Calculated properties

Calculations on Y₂Ir₃PtAl₄ in P4̄m2, #115 with r²SCAN yield a states at Fermi level with spin-orbit coupling of 0.47 per eV per atom and a cohesive energy with spin-orbit coupling of 5.70 eV/atom.

Calculations on Fe₃Ir in P2/m, #10 with r²SCAN yield a states at Fermi level with spin-orbit coupling of 0.37 per eV per atom and a cohesive energy with spin-orbit coupling of 5.16 eV/atom.

Calculations on Hf₄PTe₅ in C2/m, #12 with r2SCAN+rVV10 yield a states at Fermi level with spin-orbit coupling of 0.27 per eV per atom.

Calculations on ScHf₂TaC₄ in P2/m, #10 with r²SCAN yield a states at Fermi level with spin-orbit coupling of 0.13 per eV per atom and a cohesive energy with spin-orbit coupling of 7.69 eV/atom.

With r²SCAN, we obtain for VFePt₂ in P4/mmm, #123 a states at Fermi level with spin-orbit coupling of 0.42 per eV per atom and a cohesive energy with spin-orbit coupling of 5.41 eV/atom.

Calculations on Mg₄NiSb in Immm, #71 with r²SCAN yield a states at Fermi level with spin-orbit coupling of 0.42 per eV per atom.

Calculations on Li₂AuSb in F4̄3m, #216 with r²SCAN yield a states at Fermi level with spin-orbit coupling of 0.05 per eV per atom.

With r2SCAN+rVV10, we obtain for Y₂TeSe in R3m, #160 a states at Fermi level with spin-orbit coupling of 0.10 per eV per atom.

With r²SCAN, we obtain for LaIrInGa₄ in P4/mmm, #123 a states at Fermi level with spin-orbit coupling of 0.29 per eV per atom.

With r²SCAN, we obtain for Y2CoPt3Ge4 in P-4m2 a states at Fermi level with spin-orbit coupling of 0.45 per eV per atom.

Calculations on Ti4Sb in Imma with r²SCAN yield a states at Fermi level with spin-orbit coupling of 0.76 per eV per atom.

Calculations on Pd9Au2Zn in P4/mmm with r²SCAN yield a states at Fermi level with spin-orbit coupling of 1.11 per eV per atom.

Calculations on CrSnSe₃ in P2₁/m, #11 with r2SCAN+rVV10 yield a states at Fermi level with spin-orbit coupling of 0.17 per eV per atom.

With r²SCAN, we obtain for Ni₂RhSb in C2/m, #12 a states at Fermi level with spin-orbit coupling of 0.77 per eV per atom.

With r²SCAN, we obtain for Co₅NiPt₆ in Immm, #71 a states at Fermi level with spin-orbit coupling of 0.72 per eV per atom and a cohesive energy with spin-orbit coupling of 5.01 eV/atom.

Calculations on Ca₂Ni₂Sn in C2/c, #15 with r²SCAN yield a states at Fermi level with spin-orbit coupling of 0.73 per eV per atom.

With r²SCAN, we obtain for Sr₂Au₃Zn₄Sn in P4̄m2, #115 a states at Fermi level with spin-orbit coupling of 0.43 per eV per atom.

With r2SCAN+rVV10, we obtain for K4Pu3ZrS8 in R-3m a states at Fermi level with spin-orbit coupling of 0.76 per eV per atom.

Calculations on TaNb₄Ir₅ in P4/mmm, #123 with r²SCAN yield a states at Fermi level with spin-orbit coupling of 0.76 per eV per atom and a cohesive energy with spin-orbit coupling of 7.09 eV/atom.

Calculations on CaPt₂SnSi in P4/nmm, #129 with r²SCAN yield a states at Fermi level with spin-orbit coupling of 0.40 per eV per atom.

Calculations on CaMg4Sn3 in P4/mmm with r²SCAN yield a states at Fermi level with spin-orbit coupling of 0.17 per eV per atom.

With r²SCAN, we obtain for HfZrCo₂H₆ in Amm2, #38 a states at Fermi level with spin-orbit coupling of 0.27 per eV per atom and a cohesive energy with spin-orbit coupling of 3.91 eV/atom.

Calculations on Hf₄GeSi in P4/mcc, #124 with r²SCAN yield a states at Fermi level with spin-orbit coupling of 0.38 per eV per atom.

With r²SCAN, we obtain for SrReO₂N in Pmma, #51 a states at Fermi level with spin-orbit coupling of 0.25 per eV per atom.